Formula; Symmetry; System; Method; Remark; Result
AlCo2YCa; Imm2; -; DFT (PBEsol); -; calculated bandgap energy 0.00 eV
Co3Ni; P63/mmc; at 8 GPa; vdW-DF-cx; doubtful: it includes the strain energy of another functional's geometry; ΔH relative to P-6m2 -19.86 meV/atom
AlAsO4; C2221; -3% biaxial strain in the (001) plane; hybrid DFT (HSE06); -; distance from O to its farthest first-shell neighbor 1.747 Å
zeta-phase Ta4C3; -; -; DFT (PBEsol); -; "C33 545.0 GPa; C44 171.6 GPa; ν_H 0.249; longitudinal sound speed in the polycrystalline material 6.065 km/s; S-wave velocity of the polycrystalline material 3.507 km/s; θ_D^el 504.9 K"
Ni5Co3; P4/mmm; using the Co3Cu5 cell parameters; DFT (PBEsol); -; "nearest-neighbor distance averaged over all atoms 2.444 Å; average Ni-site bond length (12 nearest neighbors) 2.503 Å"
Na2LuScTe4; P2/m; -; DFT (PBEsol); -; lowest optical phonon frequency at Γ (imaginary shown as negative) 46.11 cm⁻¹
Bi2SbS4; Imma; -1% uniaxial deformation along [100]; DFT (r2SCAN); -; distance from Bi to its farthest first-shell neighbor 2.893 Å
BaSb7O9; P4/mmm; -; DFT (r2SCAN); -; "density 6.829 g/cc; nearest-neighbor distance averaged over all atoms 2.267 Å; cell parameter a 4.565 Å; c-axis lattice parameter 13.23 Å; average first-shell bond length around the Sb site 2.283 Å"
AlSn3La12; P4/mmm; using the La12Zn3Al cell parameters; DFT (r2SCAN); -; density of states N(E) averaged over approximately E_F ± 0.4 eV 1.114 states/eV per atom
VRbBr3; P63/mmc; -0.75% uniaxial deformation along [1-100]; DFT (PBEsol); -; magnetization M 0.60 μB per atom
In2ZnAg; R-3m; +1.2% isotropic strain within the (0001) plane; hybrid DFT (HSE06); doubtful: the k-mesh, or the interpolation on it, may be too coarse; "density of states N(E) averaged over approximately E_F ± 0.2 eV 0.274 states/eV per atom; avg. Fermi velocity v_F 10.47 10⁵ m/s"
PdHf; P4/nmm; -; rev-vdW-DF2; -; calculated bandgap energy 0.00 eV
oxide argyrodite Li6PO5Br; -; +1.5% isotropic strain within the (001) plane; DFT (LDA); doubtful; hole effective mass (harmonic mean over directions) 2.492 m_0
Pd4PtCo4; I4/mmm; -; MACE-MPA-0 (machine-learned potential); -; "C44 113.0 GPa; ν_H 0.308; longitudinal sound speed in the polycrystalline material 5.066 km/s; S-wave velocity of the polycrystalline material 2.667 km/s; θ_D^el 371.6 K"
LaCuGe; P63/mmc; -; DFT (PBEsol); -; "density 7.175 g/cc; nearest-neighbor distance averaged over all atoms 2.709 Å; cell parameter a 4.280 Å; c-axis lattice parameter 8.025 Å; average La-site bond length (14 nearest neighbors) 3.302 Å"
Hf2ZrSnS8; P-1; P-1 order; rev-vdW-DF2; -; calculated bandgap energy 0.48 eV
LaOs2Zn2C; P4/mmm; -; HSE12; -; "density of states N(E) averaged over approximately E_F ± 0.2 eV 0.360 states/eV per atom; G_VRH 101.6 GPa; Young's modulus E in the Hill approximation 255.8 GPa; C11 408.5 GPa; C12 110.8 GPa; C13 88.85 GPa"
CuInOTe; P4/nmm; -; BEEF-vdW; -; cell volume per atom 19.6 Å³ per atom
InPd2Pt; P4/mmm; -; DFT (PBEsol); -; lowest optical phonon frequency at Γ (imaginary shown as negative) 111.1 cm⁻¹
CI3F; Pnma; -; r2SCAN+D3(BJ); doubtful; CBM effective mass 1.90 m_0
Pb2Sn2HgS5; Cm; Cm order with 62% unlike pairs; DFT (PBEsol); -; formation enthalpy -0.42 eV atom⁻¹
epsilon-TiO; -; -0.75% isotropic strain within the (0001) plane; DFT (r2SCAN); -; "density of states N(E) averaged over approximately E_F ± 0.2 eV 0.104 states/eV per atom; strain energy 1.703 meV/atom; average in-plane normal stress (+ tensile, − compressive) -3.622 GPa"
Al2MoV3C2; P3m1; -; DFT (LDA); -; density of states N(E) averaged over approximately E_F ± 0.2 eV 0.572 states/eV per atom
TiZrO4; C2/m; +1.5% uniaxial strain along [001]; PET-OMat-S (machine-learned potential); -; "strain energy 1.464 meV/atom; longitudinal stress in uniaxial tension (+) or compression (−) 2.272 GPa"